compound  symmetry  theory  remark  highest phonon wavenumber at q = 0 (without LO–TO splitting) [cm^-1]
Nb4Cu3  P6/mmm  r²SCAN  without LO-TO splitting  283